Calculated properties

Within r²SCAN, RbCm(SO$_{4}$)$_{2}$ (space group P2/c, no. 13) is found to have a volume per atom of 15 Å³ per atom.
lanthanum iron boride (La$_{2}$FeB$_{10}$) (space group Pbam, no. 55) was studied in r²SCAN, where its volume per atom equals 11 Å³ per atom.
cesium lanthanum niobium oxide (Cs$_{3}$LaNb$_{2}$O$_{8}$) (space group P$\bar{3}$m1, no. 164) was studied in r²SCAN, where its volume per atom equals 22 Å³ per atom.
lanthanum tin arsenide (La$_{4}$Sn$_{2}$As) (space group I$\bar{4}$2d, no. 122) was studied in r²SCAN, where its volume per atom equals 32 Å³ per atom.